Computed values

Compound	Space group	Functional	Result
SrMg2IrZn	P4/mmm	r2SCAN meta-GGA	N(EF) with SOC 0.44 per eV per atom
dicesium disulfide	Immm	r2SCAN+rVV10	average QTAIM atomic volume of Cs 39.6 Å³; average QTAIM atomic volume of S 35.4 Å³
Mo2CuAl5	P4/mmm	r2SCAN meta-GGA	reflectance at a wavelength of 450 nm 51 %; reflectance at a wavelength of 550 nm 49 %; reflectance at a wavelength of 633 nm 50 %; reflectance at a wavelength of 650 nm 50 %
K3NdP2S8	P21/c	r2SCAN+rVV10	hole effective mass at 2° from [101] 0.55 mₑ; mh* along [10−1] 3.8 mₑ; mh* (∥ b) 24 mₑ
Sr3NiGa3	C2/m	r2SCAN meta-GGA	DOS at the Fermi level 0.61 per eV per atom
GaSnTaO6	P-31c	r2SCAN with spin–orbit coupling	valence-band spin splitting 0.00 meV; coefficient α of the SOC-induced valence-band spin splitting 0.00 eV Å; conduction band spin-splitting energy 0.00 meV; spin-splitting coefficient α for conduction electrons 0.00 eV Å
Mg3RhPd2Ga3	P-62m	r2SCAN meta-GGA	interband part of Im ε(ω) at a photon energy of 3 eV 9.2; interband part of Im ε(ω) at a photon energy of 5 eV 6.4
Y2Si3O3N4	P-421m	r2SCAN meta-GGA	average electron effective mass 0.75 mₑ
lanthanum oxyiodide	P4/nmm	r2SCAN+rVV10	iodine 5p occupation number per atom 5.3; occupied I 5p band center relative to the valence band maximum -1.20 eV
La5Rh2Sn	I4/mcm	r2SCAN meta-GGA	bulk resistivity times mean free path along the axis where the product is largest 45.8 ×10⁻¹⁶ Ω m²; current spin polarization 1 %
Er4(Te4O10)(SO4)4	P-1	r2SCAN meta-GGA	average QTAIM atomic volume of Er 12.8 Å³; average QTAIM atomic volume of Te 19.7 Å³; average QTAIM atomic volume of S 3.4 Å³; average QTAIM atomic volume of O 16.1 Å³
inverse weberite MnFeF5·2H2O	-	r2SCAN+U	effective density of states at the valence band edge at 300 K 1.9e+20 cm⁻³; energy separation to the next valence band of the same spin 0.03 eV; absolute energy difference between the majority- and minority-spin VBMs 1.76 eV
AgCdAsO4	Fdd2	r2SCAN meta-GGA	energy separation between the two highest valence bands 0.00 eV
GdTa6Cl18	R-3	r2SCAN+rVV10	absolute value of the spin moment μS at the Gd site (SOC included) 6.92 μ_B; spin contribution to the total magnetic moment with SOC 7.97 μB per formula unit
Ba8P5At	I-4	r2SCAN+rVV10	average QTAIM atomic volume of Ba 28.8 Å³; average QTAIM atomic volume of P 41.1 Å³; average QTAIM atomic volume of At 48.0 Å³
KLi3SiS4	P-1	r2SCAN meta-GGA	formation energy per atom -1.37 eV per atom